- OH-terminated m-HfO2(-111) (terminal OH: 2.3 nm⁻², bridging OH: 2.3 nm⁻²), surface Hf atom (bonded to 6 O, and to O of the adsorbate; 1.9 Å below the adsorbate-free surface's top heavy atom; one of 2 alike) beside intact adsorbed CoCp(CO)2, coverage 0.76 per nm²: PBEsol ΔSCF on r²SCAN+rVV10 geometries (remark: its lab check passed, but had no case like this; a bond of the surface opens; less sure, as electrons probably drifted into a level that the hole pulls down; less sure for a transition metal in a compound) core-level Hf 4f7/2 binding-energy shift (relative to the substrate's own line) 0.14 eV